At the transition-state theory on HSE06-D3(BJ)//r²SCAN+rVV10 with a ωB97M-V cluster correction level, the etch step (*Si)2(*SiBr)SiBr + HF(g) → (*Si)2SiBrF + *SiHBr (HF breaking the Si-Si dimer bond) on Br-terminated Si(100)-(2×1) (one Br per dimer atom) (1.18 nm² supercell) (remark: r2SCAN+rVV10 missed its lab check on barriers) shows a log10 of the rate of crossing the barrier in s⁻¹ (from the gas at 1 Torr, per free site, 25 °C) of -27.9, a log10 of the rate of crossing the barrier in s⁻¹ (from the gas at 1 Torr, per free site, 250 °C) of -14.6, a log10 of the rate of crossing the barrier in s⁻¹ (from the gas at 1 Torr, per free site, 600 °C) of -7.5 and a log10 of the rate constant of crossing the barrier in s⁻¹ (from the adsorbed state, 25 °C) of -19.9.

At the r²SCAN+rVV10 level, F-covered α-quartz SiO2(0001) (9.7 F nm⁻²) with 5.6 HF nm⁻² adsorbed (surface unit cell of 1.44 nm²) (remark: a rebuilt layer, which a real surface needn't reach) shows a mean Bader charge before the modification (lifted surface O bonded to 2 H of the added atoms) of -1.68 e and a mean Bader charge after the modification (lifted surface O bonded to 2 H of the added atoms) of -1.21 e.

According to LAK on r²SCAN geometries, an O atom (bonded to 1 Ga and 3 Zn; 2.87 Å from the defect) at interstitial H (charge +1; as a hydroxyl; nearest metals Zn at 2.3 Å, Zn at 2.4 Å, Zn at 2.6 Å, In at 2.8 Å and Zn at 3.0 Å) in In-Ga-Zn oxide (amorphous, 5:1:3 metal atomic ratio) (remark: such values missed their lab check; a learned potential made the glass) has a quadrupole coupling C_Q of ¹⁷O of -1.63 MHz.

According to r²SCAN+rVV10, a ferroelectric Pca2_1 ZrO2(111) film sandwiched between Ru(0001) electrodes under short-circuit conditions (6 cation planes thick, hcp Ru strained to fit the film, abrupt single-domain model, polarization counted from cubic fluorite, with 1 O removed for each outermost cation at its top interface, polarized toward the top interface, planes counted from the interface that the polarization points away from) (remark: not checked against measurements) has a density of states at the Fermi level in cation plane 1 of 0.10 per eV per cation, a density of states at the Fermi level in cation plane 2 of 0.0058 per eV per cation, a density of states at the Fermi level in cation plane 3 of 0.00041 per eV per cation, a density of states at the Fermi level in cation plane 4 of 0.00085 per eV per cation, a density of states at the Fermi level in cation plane 5 of 0.014 per eV per cation and a density of states at the Fermi level in cation plane 6 of 0.23 per eV per cation.